Computed values

SevenNet-l3i5+D3(BJ) (machine-learned potential) run on Ga8Te3Se3S2 in Pm, No. 6, +4.5% shear deformation between [100] and [010] finished: strain energy per atom = 2.999 meV/atom, tangential stress = 0.825 GPa
PBE run on Ag5CuSn2 in Pmm2, No. 25, -1% isotropic strain within the (010) plane (remark: doubtful) finished: strain energy per atom = 1.387 meV/atom